* MoV2Ti (0 0 1) in No. 71: r2SCAN meta-GGA specific surface energy 2.4 J/m2
* Ga2Al4O10 (1 1 0) in No. 58: r2SCAN meta-GGA specific surface energy 1.1 J/m2
* ZrTl2S3 (1 0 -1) in No. 11: r²SCAN+rVV10 specific surface energy 0.3 J/m2
* cubic N2O4 in Im-3, (100) surface: r²SCAN+rVV10 specific surface energy 0.1 J/m2